DFT results

GGA-PBEsol gives a neutral vacant Pt site in Fe$_{6}$CoPt (#123) (32-atom supercell) an average nearest-neighbor outward relaxation at the defect site of -0.147 Å and a maximum host-atom displacement of 0.148 Å. r2SCAN meta-GGA gives a neutral vacant Si site (next to 3 Si and 1 Sn) in SnSi$_{3}$ (#166) (32-atom supercell) (remark: doubtful: a label or description may not fit the structure that was computed) an average nearest-neighbor outward relaxation at the defect site of -0.521 Å and a maximum host-atom displacement of 2.301 Å. GGA-PBE predicts that a neutral vacant Pb site (site 3 of 3) in Pb$_{3}$Ti$_{2}$SnO$_{9}$ (#6) (30-atom supercell) has an average nearest-neighbor outward relaxation at the defect site of 0.218 Å and a maximum host-atom displacement of 0.551 Å. GGA-PBEsol predicts that a neutral vacant S site (site 1 of 2) in 4H-ZnS (#186) (32-atom supercell) has an average nearest-neighbor outward relaxation at the defect site of -0.218 Å and a maximum host-atom displacement of 0.552 Å. PBE+D3(BJ) gives a neutral vacant W site in WSe$_{2}$ (#194) (-3% biaxial strain in the (0001) plane, 24-atom supercell) an average nearest-neighbor outward relaxation at the defect site of -0.091 Å and a maximum host-atom displacement of 0.093 Å. PBE+D3(BJ) gives a neutral Sb-on-S antisite defect (site 2 of 3) in Bi$_{2}$Sb$_{2}$S$_{3}$Se$_{3}$ (#8) (30-atom supercell) an average nearest-neighbor outward relaxation at the defect site of 0.043 Å and a maximum host-atom displacement of 0.097 Å. r2SCAN meta-GGA predicts that a neutral vacant Sn site in SnSiGe$_{2}$ (#31) (32-atom supercell) has an average nearest-neighbor outward relaxation at the defect site of -0.302 Å and a maximum host-atom displacement of 0.560 Å. GGA-PBEsol predicts that a neutral vacant Ge site (next to 2 Ge and 2 Si) in SiGe (#8) (30-atom supercell) has an average nearest-neighbor outward relaxation at the defect site of -0.347 Å and a maximum host-atom displacement of 0.506 Å.